First-principles data

MnAu6Zn2 [C2/m] was studied in r²SCAN, where its electronic DOS at the Fermi energy equals 0.26 per eV per atom.
BiIn$_{7}$ [I4/mmm, tetragonal] was studied in r²SCAN, where its electronic DOS at the Fermi energy equals 0.42 per eV per atom.
Within r²SCAN, Nb6WAl [Amm2] is found to have an electronic DOS at the Fermi energy of 0.75 per eV per atom.
La2Ni3IrP4 [P-4m2] was studied in r²SCAN, where its electronic DOS at the Fermi energy equals 0.29 per eV per atom.
Within r²SCAN, Cu$_{12}$Pd$_{3}$Rh [P4/mmm, tetragonal] is found to have an electronic DOS at the Fermi energy of 0.49 per eV per atom.
Within r²SCAN, AgCu$_{3}$ [Cmcm, orthorhombic] is found to have an electronic DOS at the Fermi energy of 0.30 per eV per atom.
Within r²SCAN, La3YSn12 [P4/mmm] is found to have an electronic DOS at the Fermi energy of 0.64 per eV per atom.
AgTaSc$_{2}$ [P4/mmm, tetragonal] was studied in r²SCAN, where its electronic DOS at the Fermi energy equals 0.99 per eV per atom.